At the HSE level, Ru at an interstitial site (Ru_i) in baddeleyite-type hafnium(IV) oxide (charge +2, spin 1, about Ci symmetry, nucleus: Hf with 7 O at 2.05 to 2.24 Å and 1 Ru at 2.56 Å, 2.56 Å from the atom with the most spin, mean of 2 alike) (remark: hardly checked against measurements for such a metal; the ground state is unsure; the isotropic part lacks core polarization) shows a ¹⁷⁷Hf principal hyperfine coupling constant (smallest in magnitude) of -2.51 MHz, a ¹⁷⁷Hf HFC principal value A_ii (second largest in magnitude) of -2.96 MHz and a ¹⁷⁷Hf A-tensor eigenvalue of largest magnitude of -3.39 MHz.